Computed values

GAM run on BaPtInSn2 (Imm2) finished: formation energy = -0.4 eV per atom
HSE06 run on Sr2ZnBiAs (strontium zinc bismuth arsenide) (Cmc2_1, No. 36) finished: calculated smallest valence-to-conduction band gap at the same k-point = 0.835 eV
HSE06 run on MgMn2Hg2Te5 (magnesium manganese mercury telluride) (Imm2, No. 44) (remark: not the ground state) finished: largest on-site spin moment = 4.664 Bohr magnetons
WC run on Zn2PtNiSr4N2 (I4/mmm, No. 139) finished: density of states within about 0.4 eV of the Fermi energy = 0.620 states/eV per atom, highest Γ-point phonon frequency of the simulation cell = 864.5 cm-1, alloy formation enthalpy from the P4/mmm parent compounds Sr2NiZnN and Sr2PtZnN = -8.389 meV/atom
r²SCAN+D3(BJ) run on BaO3 (barium oxide) (Aea2, No. 41), at 2.5 GPa finished: average high-frequency dielectric constant = 3.072, isotropically averaged refractive index n(λ → ∞) = 1.753
PBEsol run on Ba-Sr-Zn compound BaSrZn (P4/mmm, No. 123) finished: bulk modulus B0 = 18 GPa
HSE06 run on V2NiSi2 (vanadium nickel silicide) (P4/mbm, No. 127) finished: bulk modulus B0 = 205 GPa
PBEsol run on Al3PSb2 (I-4m2, No. 119), at 3 GPa (remark: without LO-TO splitting) finished: highest phonon wavenumber at q = 0 (without LO–TO splitting) = 395 cm-1